When a (11-20) film of Co3Cu (about 7 Å thick ({110} on the underlying cubic axes)) is calculated with DFT (r2SCAN), the work function is 4.50 eV.